According to DFT (PBEsol), a neutral Ag vacancy (site 1 of 3) in Ba6Ag5Ga (space group C2/m) (24-atom cell, from the pure elements) has a defect formation energy of 0.45 eV. According to PET-OMat-S+D3(BJ) (machine-learned potential), a neutral chlorine self-interstitial in Cs2RhF4Cl2 (space group I4/mmm) (pure-element reservoirs, 36-atom supercell) has a defect formation energy of 0.46 eV.